* amorphous SiO₂ with 4.1 OH per 100 Å² of surface, reaction O-[C3H9Si]* + Hf(MeCp)2Me(OMe) → O-Hf(MeCp)2(OMe)* + [C3H9Si]Me (Hf(MeCp)2Me(OMe) = methoxo(methyl)bis(methylcyclopentadienyl)hafnium) at a full inhibitor layer of (dimethylamino)trimethylsilane (bound by SiMe3(NMe2) + H* → SiC3H9* + C2H7N; 2.8 per nm²), surface cell area 1.45 nm²: optB88-vdW//r2SCAN+rVV10 (remark: not checked against measurements; from a constrained structure, not a true saddle; one patch of a glass that a learned potential made; the slab has a lower form) saddle-point energy relative to the isolated reactants 2.84 eV, activation energy Ea referenced to the adsorbed state 3.81 eV